## BaMgI$_{4}$ (space group #14)
HSEsol results
volume: 42.2 Å³/atom

## ScTiPt$_{2}$In (space group #136)
r²SCAN results
net magnetic moment: 0.00 μB/atom